First-principles data

Calculations on SnGe₂N₄ (space group Cc) with DFT-PBE yield a computed widest band gap in the vicinity of the Fermi level of 0.648 eV and a computed HOMO-LUMO gap of 0.648 eV.

Calculations on the (010) surface of BaAg2SnSe4 (space group I222) (3.9 Å film) with HSE06@PBE yield a computed band gap Eg of 2.67 eV. Experimentally, bulk BaAg2SnSe4 (orthorhombic, I222) has a band gap of 1.42 eV.

With r2SCAN+rVV10, we obtain for SnGeSeTe (space group R3m) a computed lowest direct bandgap of 0.546 eV.

With revPBE, we obtain for a B2 RuTi(110) slab (space group Pm3̄m) (10.9 Å slab) a workfunction of 4.31 eV.

Calculations on a delta′-niobium nitride(101̄0) slab (space group P6₃/mmc) (10.3 Å slab) with r2SCAN+rVV10 yield a density of states within about 0.2 eV of the Fermi energy of 0.414 states/eV per atom.

Calculations on LiNbO3-type lithium tantalate with DFT-r2SCAN yield a static k value of 37.7. Measurements on it find a static permittivity of 41.

Calculations on GeSiO₄ (space group P2₁/c) with DFT-r2SCAN yield a computed band gap Eg of 3.37 eV.

Calculations on an In substitutional on Al in Ti₂AlN (space group P6₃/mmc) (1/8 substitution) with DFT-PBEsol yield a ΔE_sub of 0.38 eV.

Calculations on a GaAl₂P₃(112̄0) slab (space group P3m1) (5.8 Å slab) with DFT-PBEsol yield an EA of 5.21 eV.

Calculations on MgCdZn₂O₄ (space group I4̄2m) with SevenNet-0 (machine-learned potential) yield an arithmetic mean of the Voigt and Reuss shear moduli of 34.85 GPa, a modulus of elasticity (Hill average) of 95.07 GPa, a highest Gamma-point phonon wavenumber of the calculated cell of 510.3 cm^-1, a mixing energy relative to CdZnO₂ and MgZnO₂ in the P4̄m2 structure of 1.034 meV/atom, a Poisson's ratio from the Hill-averaged bulk and shear moduli of 0.364 and an isotropic aggregate VP of 5.643 km/s.

With GFN1-xTB (tight binding), we obtain for Al5InAs5P (space group Cm) a cell volume per atom of 22.2 Å^3/atom.

Calculations on a sheet of BiSbTe₃ (space group P2/m) (1L nanosheet) with HSE06@PBE yield an ionization potential (IP) of 5.25 eV.

With DFT-PBE, we obtain for HfNbCN (space group P4/mmm) a density of states within about 0.2 eV of the Fermi energy of 0.369 states/eV per atom and a Fermi velocity averaged over the Fermi surface of 7.653 10⁵ m/s.

With PET-OMAD-S+D3(BJ) (machine-learned potential), we obtain for a rocksalt magnesium sulfide(001) slab (space group Fm3̄m) (10.4 Å slab) a specific surface energy of 0.79 J/m2.

Calculations on SnPbGe₂Si₂ (space group P1) with DFT-PBEsol yield a density of states within about 0.4 eV of the Fermi energy of 0.227 states/eV per atom and a mixing energy relative to SnGeSi and PbGeSi in the Ima2 structure of 15.45 meV/atom.

With PBE+D3(BJ), we obtain for a Fe substitutional on Mo in WMoS₃Se (space group P3m1) (1/4 substitution) a total spin moment per cell of 2.001 μ_B and a maximum local spin moment of 1.797 μ_B.

Calculations on a neutral Ge-on-Sn antisite (site 2 of 2) in Sn₃GeO₈ (space group P2/m) (24-atom supercell, elemental reference states) with SevenNet-0 (machine-learned potential) yield a formation enthalpy of 0.40 eV.

Calculations on a TaMo₂(110) slab (space group Fmmm) (5.3 Å slab) with DFT-PBE yield a density of states within about 0.2 eV of the Fermi energy of 1.109 states/eV per atom.

Calculations on the (10-10) surface of hexagonal FeGe (space group P6/mmm) (5.7 Å film) with DFT (LDA) (remark: doubtful: it includes the strain energy of another functional's geometry) yield a specific surface energy of 1.97 J/m2.

Calculations on Zr4CuAuSe8 (space group F-43m) with DFT-PBEsol yield a formation energy from the elements of -1.06 eV/atom.

With MACE-MPA-0+D3(BJ) (machine-learned potential), we obtain for ZnSnSbP (space group Cc) a cell volume per atom of 26.2 Å^3/atom.

With DFT-PBEsol, we obtain for a (101) film of platinum(II) sulfide (ca. 9 Å thick, outermost sulfur exchanged for oxygen) an average nearest-neighbor distance ⟨dNN⟩ of 2.155 Å, a height difference Δz between the highest and lowest atoms of 6.330 Å and a nearest-neighbour distance from a substitution site to the rest of the slab of 2.004 Å.

With PBEsol+D3(BJ), we obtain for Au₃CuSn₄ (space group C2/m) a density of states within about 0.2 eV of the Fermi energy of 0.324 states/eV per atom.

With rev-vdW-DF2, we obtain for a (100) film of AgIn (thickness: approx. 7 Å, indexing: ordered cell, substitution: Al for outermost In) a computed band gap Eg of 0.00 eV.